DFT results

We ran ωB97M-V/SMD//B3LYP-D4 on H$_2$O$_2$/HF-mediated oxidation of the Ge-Ge bond of GeH$_2$(OH)-GeH$_3$ (cluster model for Ge) in water (3 further explicit waters, etchant at 1 mol/L, its parts already together, multistep oxidation) (remark: this method missed its lab check; probably too high, as this functional overestimates saddles with a long O-O bond) and found that its electronic energy of the second transition state relative to the separated reactants (Ge-F forms, Ge-O forms, Ge-Ge breaks, O-O breaks and H transfer) is 86.2 kJ/mol.

We ran ωB97M-V/SMD//B3LYP-D4 on Y–O bond cleavage in YCl$_2$(H$_2$O)-OY(OH)$_2$(H$_2$O) (a cluster model of Y$_2$O$_3$) by F⁻ in aqueous solution (3 further explicit waters, etchant at 1 mol/L, a path on which the metal first binds the new group) (remark: this method missed its lab check; includes the metal's uptake of water; the metal may hold too few waters; forms with a further bridge, which can be much lower, were left out) and found that its electronic energy of the second transition state (Y–O bond breaking with hydrogen transfer) with respect to the isolated reactants is -136.2 kJ/mol and its electronic energy of the post-reaction complex with respect to the separated reactants is -161.0 kJ/mol.

When H$_2$O$_2$-induced Si–C bond oxidation in aqueous medium for a cluster mimicking low-k SiOC:H (Si(OH)F$_2$-CH$_3$) (3 further explicit waters, etchant at 1 mol/L, multistep oxidation) is calculated with ωB97M-V/SMD//B3LYP-D4 (remark: this method missed its lab check; probably too high, as this functional overestimates saddles with a long O-O bond), the ZPE-uncorrected electronic energy of TS2 relative to separated reactants, C-O forming, Si-C and O-O breaking plus H transfer is 94.4 kJ/mol.

When the aqueous cleavage of the Si-Si bond of SiF-Si at a corner of a ten-atom cage cut from silicon and capped with H, as on a (111) face (a cluster model of silicon) by water (helped by NH3) (3 further explicit waters, etchant at 1 mol/L, associative path) is calculated with ωB97M-V/SMD//B3LYP-D4 (remark: this method missed its lab check; no saddle was found, so a constrained structure stands in for it), the electronic energy of the second transition state (Si–Si bond breaking) with respect to the isolated reactants is -24.8 kJ/mol.

We ran ωB97M-V/SMD//B3LYP-D4 on the NH$_3$-assisted reaction of H2O with Si(SiH$_3$)$_2$(OH)-H (Si cluster model) that breaks the Si–H bond in aqueous solution (3 further explicit waters, etchant at 1 mol/L, associative path) (remark: this method missed its lab check; no saddle was found, so a constrained structure stands in for it) and found that its second-step (Si–H bond scission) transition-state electronic energy relative to the reactants at infinite separation is 17.9 kJ/mol.